DFT results

When a PbSe(100) (Fm3̄m)/ZnGa₂O₄(100) (Fd3̄m) heterostructure is calculated with r²SCAN+rVV10 with HSE06 band edges, the valence offset (film less substrate) is 3.70 eV.

We ran r²SCAN+rVV10 with HSE06 band edges on a Mg₂PN₃(100) (Cmc2₁)/CaCd₂Sb₂(101̄1) (P3̄m1) heterostructure and found that its valence offset (film less substrate) is -1.63 eV and its conduction offset (film less substrate) is 2.94 eV.

When P-3m1 HfS2(0001) on P63/mmc LiNbO2(0001) is calculated with r²SCAN+rVV10 with HSE06 band edges, the valence offset (film less substrate) is -1.77 eV and the conduction offset (film less substrate) is -2.29 eV.

We ran r²SCAN+rVV10 with HSE06 band edges on Fm-3m RbI(100) on R-3m Bi2Se3(0001) and found that its valence offset (film less substrate) is -0.22 eV.

When a GdInO₃(101̄0) (P6₃cm)/AlSb(100) (F4̄3m) heterostructure is calculated with r²SCAN+rVV10 with HSE06 band edges (remark: 4f levels left out), the valence offset (film less substrate) is -3.11 eV and the conduction offset (film less substrate) is -1.12 eV.

When a Si₃N₄(101̄0) (P6₃/m)/SnSb₂Te₄(0001) (R3̄m) heterostructure is calculated with r²SCAN+rVV10 with HSE06 band edges, the valence offset (film less substrate) is -1.88 eV and the conduction offset (film less substrate) is 3.70 eV.

When a DyCl₃(001) (Cmcm)/SrIn₂P₂(0001) (P6₃/mmc) heterostructure is calculated with r²SCAN+rVV10 with HSE06 band edges (remark: 4f levels left out), the valence offset (film less substrate) is -3.57 eV and the conduction offset (film less substrate) is 0.21 eV.

We ran r²SCAN+rVV10 with HSE06 band edges on a SiC(100) (F4̄3m)/LaP(100) (Fm3̄m) heterostructure and found that its valence offset (film less substrate) is -1.37 eV and its conduction offset (film less substrate) is 0.78 eV.

We ran r²SCAN+rVV10 with HSE06 band edges on an Ag₂SO₄(001) (Fddd)/PbClF(001) (P4/nmm) heterostructure and found that its valence offset (film less substrate) is 1.17 eV.

When a BaPdS₂(110) (Cmcm)/CuGaSe₂(101) (I4̄2d) heterostructure is calculated with r²SCAN+rVV10 with HSE06 band edges, the valence offset (film less substrate) is 0.15 eV and the conduction offset (film less substrate) is -0.01 eV.

When a PrAlO₃(101̄4) (R3̄c)/GaN(110) (F4̄3m) heterostructure is calculated with r²SCAN+rVV10 with HSE06 band edges (remark: 4f levels left out), the valence offset (film less substrate) is -1.91 eV and the conduction offset (film less substrate) is 0.53 eV.

We ran HSE on I-42d CuGaSe2(110) on P-4m2 Ga2AsP(100) [zincblende (110)] (remark: not checked against measurements) and found that its valence offset (film less substrate) is -0.10 eV and its conduction offset (film less substrate) is -0.50 eV.

When P-3m1 Ge2Sb2Te5(0001) on P212121 BaGeO3(001) is calculated with r²SCAN+rVV10 with HSE06 band edges, the valence offset (film less substrate) is 2.57 eV and the conduction offset (film less substrate) is -2.60 eV.

When R-3c AlF3(01-12) on P41212 SiO2(001) is calculated with r²SCAN+rVV10 with HSE06 band edges, the valence offset (film less substrate) is -1.87 eV and the conduction offset (film less substrate) is 1.32 eV.

When an AgGaSe₂(101) (I4̄2d)/Ga₂Te₅(100) (I4/m) heterostructure is calculated with r²SCAN+rVV10 with HSE06 band edges, the valence offset (film less substrate) is 0.33 eV and the conduction offset (film less substrate) is 0.23 eV.

When a ZnF₂(100) (P4₂/mnm)/Ga₂AsP(100) (P4̄m2) [zincblende (110)] heterostructure is calculated with r²SCAN+rVV10 with HSE06 band edges, the valence offset (film less substrate) is -3.86 eV and the conduction offset (film less substrate) is 0.54 eV.